According to r²SCAN+rVV10, a free-standing (101) slab of polar orthorhombic (Pca21) ZrO2 with 8 cation layers (c as the polar axis, uptake of 3 H2O per surface plus transfer of 1 H⁺ from the positive to the negative surface, cell area 37 Å²) (remark: not checked against measurements) has a mean bond length in cation layer 1 (counted from the polarization's positive face) of 2.113 Å, a mean bond length in cation layer 2 (counted from the polarization's positive face) of 2.177 Å, a mean bond length in cation layer 3 (counted from the polarization's positive face) of 2.149 Å, a mean bond length in cation layer 4 (counted from the polarization's positive face) of 2.150 Å, a mean bond length in cation layer 5 (counted from the polarization's positive face) of 2.149 Å and a mean bond length in cation layer 6 (counted from the polarization's positive face) of 2.149 Å. At the r2SCAN level, an O atom (bonded to 2 In and 2 Zn at 2.04 to 2.16 Å) in amorphous ternary oxide containing indium and zinc in a mole ratio of 1 to 3 (non-defective cell, melt-quench realization 3) (remark: such values missed their lab check; a learned potential made the glass) shows a quadrupole coupling C_Q of ¹⁷O of 2.21 MHz and a field-gradient asymmetry η of 0.62. At the LDA level, zincblende Al0.67Sc0.33N with 6.25% Ti and 2.08% charge-compensating vacancies on the cation sublattice (no applied stress, one SQS realization with cell contents Al28Sc16Ti3N48) (remark: the same calculation in HSE06 missed its lab check) shows a calculated band gap (counting any defect levels) of 1.6 eV. At the ωB97X-D3(BJ) level, gaseous Al(C2H5)2F shows a dipole moment of 1.93 D.